N interstitial inside the layer of free-standing monolayer 2H-MoSe2; HSE (remark: the same atoms are lower as another defect; not checked against measurements); binding energy of the free neutral atom to the sheet (positive if bound) 1.53 eV
Nb5Ge3B (No. 193), r2SCAN-optimized geometry; r²SCAN with spin–orbit coupling; mean Fermi velocity vF 3.92 ×10⁵ m/s
wurtzite GaN with Mg on 16.7% of the cation sites and Zr on 16.7% of the cation sites, (0001) film at -2% biaxial strain, one quasi-random Ga32Mg8Zr8N48 cell, single domain; r²SCAN+rVV10; frozen-ion piezoelectric stress coefficient e33 -0.90 C/m2; ion-relaxation contribution to e33 2.16 C/m2; elastic constant C33 without internal-strain relaxation 409 GPa
InGaZnO4 (amorphous, low density, 5.53 g/cm³), O atom (bonded to 2 In, 1 Ga and 1 Zn; 3.07 Å from the defect) at an O vacancy (charge 0; the missing O was bonded to 2 In and 2 Zn; nearest metals In at 1.6 Å, In at 1.9 Å, Zn at 2.4 Å, Zn at 3.1 Å and Ga at 3.6 Å); HSE06 on r²SCAN geometries (remark: such values missed their lab check; a learned potential made the glass); nuclear quadrupole coupling constant C_Q of ¹⁷O 4.14 MHz
non-crystalline In–Ga–Zn oxide with [In]:[Ga]:[Zn] = 2:3:1, O atom (of a hydroxyl; neighbours Ga at 1.85 Å (which has 4 O), In at 2.21 Å (6 O); H at 1.000 Å; 1.0 Å from the defect) at interstitial H (charge +1; as a hydroxyl; nearest metals Ga at 2.4 Å, In at 2.6 Å, In at 2.9 Å, Zn at 3.0 Å and Ga at 3.1 Å); HSE06 on r²SCAN geometries (remark: such values missed their lab check; a learned potential made the glass; includes a lasting rearrangement of the glass); nuclear quadrupole coupling constant C_Q of ¹⁷O 6.64 MHz; electric-field-gradient (EFG) asymmetry η 0.40
beta-Ga2O3 (C2/m), Sc on Ga's site next to a vacancy of Ga, in the lowest form on its migration path; r²SCAN (remark: depends on the cell's size; a rival form or path lies close; not checked against measurements); lowest principal value of the elastic dipole tensor for q = -3, EF = E_VBM (positive = expansive) 2.5 eV; middle of the three eigenvalues of the elastic dipole P, charge state q = -3, Fermi level pinned at the VBM, P > 0 for expansion 9.4 eV; maximum eigenvalue of the elastic dipole tensor Pij for q = -3 and EF = E_VBM (positive = expansive) 16.6 eV
α-cristobalite SiO2(101) surface with 4.9 Si-CH3 groups per nm², C atom (in C5H8O2; bonded to O and 2 C, and to C of the surface) of reacted acetylacetone (enol) (turned into C6H11O2 (with CH3 from the slab, on Si)), θ = 0.61 nm⁻²; r²SCAN on r²SCAN+rVV10 geometries (remark: other products may be lower); initial-state Bader charge of C (no core hole) 0.47 e; final-state Bader charge of C, including the core-hole charge -0.59 e; Bader electron gain ΔN of the adsorbate in response to core ionization (overestimates the transferred charge) 0.63
the reaction RhO(CH2CHCHCH2)* → Rh(CH2CHCHCH2)* + O* on Rh(211); rev-vdW-DF2 (remark: this method missed its lab check); activation energy (Ea) relative to the adsorbed reactant state 0.29 eV
the reaction acac* + H2O* → Hacac* + OH* on Mo(110), Hacac: acetylacetone (enol), acac: acetylacetonate; optB88-vdW//rev-vdW-DF2 (remark: the same calculation in rev-vdW-DF2 missed its lab check); activation barrier from reactants adsorbed at infinite separation 0.20 eV
CH3C(CH2)CH2 adsorbed on the N termination of epsilon-TaN(10-11); rev-vdW-DF2; d_min(C–Ta), adsorbate C to surface Ta 2.21 Å; d_min(H–Ta), adsorbate H to surface Ta 2.23 Å; maximum C-C bond length within the adsorbate 1.52 Å
cubic boron nitride, hydrogen in an interstitial position, ground-state configuration in each charge state; HSE (remark: not checked against measurements); variation in defect formation energy with Fermi level at the top of the valence band, charge state +1, isotropic volume change of -1.5% 152 meV; variation in defect formation energy with Fermi level at the top of the valence band, charge state +1, isotropic volume change of +1.5% -153 meV; change in defect formation energy at -2% biaxial strain in the (001) plane, most favorable orientation, charge state +1, Fermi level at the VBM 350 meV; change in defect formation energy at +2% biaxial strain in the (001) plane, most favorable orientation, charge state +1, Fermi level at the VBM -177 meV; change in defect formation energy at -1% strain under uniaxial stress along [110] for charge state +1, most favorable orientation, Fermi level at the VBM 78 meV; change in defect formation energy at +1% strain under uniaxial stress along [110] for charge state +1, most favorable orientation, Fermi level at the VBM -109 meV
amorphous HfO2 surface with an OH density of 6.7 nm⁻², reaction C4H9S* + H2O → BuSH + OH* at a full inhibitor layer of butanethiol (bound by BuSH + OH* → C4H9S* + H2O; 3.3 per nm²), in-plane cell area 1.19 nm², pressure of the gas 10 Pa; transition-state theory on rev-vdW-DF2//r²SCAN+rVV10 (remark: r2SCAN+rVV10 missed its lab check on layers' densities and losses; an upper limit; from a constrained structure, not a true saddle; one patch of a glass that a learned potential made; with estimated vibrations); Arrhenius Ea of the reaction from the adsorbed state at 250 °C 0.85 eV; log10 of the surface reaction rate constant relative to the adsorbed state, k in s⁻¹, T = 250 °C 6.7; decadic logarithm of the reaction probability per incident molecule at 250 °C -5.3